r2SCAN with HSE06 band edges run on In₃PO₄ in P6₃, oxygen self-interstitial (remark: further charges may be stable) finished: number of unpaired electrons in the 0 charge state = 0.00, number of unpaired electrons in the -1 charge state = 1, number of unpaired electrons in the -2 charge state = 0.00
r2SCAN with HSE06 band edges run on copper tungsten oxide (Cu₂WO₄) in P-1, zinc replacing copper, site 2i at 0.22 0.7 0.4 finished: number of unpaired electrons in the +1 charge state = 0.00, number of unpaired electrons in the 0 charge state = 1, number of unpaired electrons in the -1 charge state = 0.00
r2SCAN+rVV10 with HSE06 band edges run on sodium thulium indium selenide (Na₃Tm₂InSe₆) in C2/m, fluorine replacing selenium, site 8j at 0.24 0.34 0.73 finished: number of unpaired electrons in the +1 charge state = 0.00, number of unpaired electrons in the 0 charge state = 1, number of unpaired electrons in the -1 charge state = 0.00
r2SCAN+rVV10 with HSE06 band edges run on cesium lithium scandium chloride (Cs₂LiScCl₆) in R-3m, magnesium replacing lithium (remark: further charges may be stable) finished: number of unpaired electrons in the +1 charge state = 0.00, number of unpaired electrons in the 0 charge state = 1
r2SCAN with HSE06 band edges run on Mg₂SnGeP₄ in I-4, antimony replacing germanium finished: number of unpaired electrons in the +1 charge state = 0.00, number of unpaired electrons in the 0 charge state = 1, number of unpaired electrons in the -1 charge state = 0.00
r2SCAN with HSE06 band edges run on gallium aluminum phosphide (GaAl₄P₅) in Imm2, vacant gallium site (remark: further charges may be stable) finished: number of unpaired electrons in the +3 charge state = 0.00, number of unpaired electrons in the +1 charge state = 0.00, number of unpaired electrons in the -1 charge state = 2, number of unpaired electrons in the -2 charge state = 1, number of unpaired electrons in the -3 charge state = 0.00
r2SCAN with HSE06 band edges run on calcium titanium oxide (CaTi₂O₅) in Pbam, titanium self-interstitial (remark: further charges may be stable) finished: number of unpaired electrons in the +4 charge state = 0.00, number of unpaired electrons in the +3 charge state = 1, number of unpaired electrons in the +2 charge state = 0.00
r2SCAN with HSE06 band edges run on CaMgSe2 in R-3m, Ca vacancy finished: number of unpaired electrons in the +2 charge state = 0.00, number of unpaired electrons in the -1 charge state = 1, number of unpaired electrons in the -2 charge state = 0.00
r2SCAN+rVV10 with HSE06 band edges run on RhTe₆I₃ in R-3c, vacant iodine site finished: number of unpaired electrons in the +1 charge state = 0.00, number of unpaired electrons in the 0 charge state = 1, number of unpaired electrons in the -1 charge state = 0.00
r2SCAN with HSE06 band edges run on Ca3Al2O6 in I4/mmm, Ca on Al's site (remark: further charges may be stable) finished: number of unpaired electrons in the 0 charge state = 1, number of unpaired electrons in the -1 charge state = 0.00
r2SCAN with HSE06 band edges run on La2MoO6 in I41/acd, La vacancy finished: number of unpaired electrons in the +3 charge state = 2, number of unpaired electrons in the +2 charge state = 1, number of unpaired electrons in the +1 charge state = 0.00, number of unpaired electrons in the 0 charge state = 1, number of unpaired electrons in the -1 charge state = 0.00, number of unpaired electrons in the -3 charge state = 0.00
r2SCAN with HSE06 band edges run on barium lanthanum zinc oxide (BaLa₂ZnO₅) in I4/mcm, vacant lanthanum site (remark: further charges may be stable) finished: number of unpaired electrons in the +1 charge state = 0.00, number of unpaired electrons in the 0 charge state = 1, number of unpaired electrons in the -2 charge state = 1, number of unpaired electrons in the -3 charge state = 0.00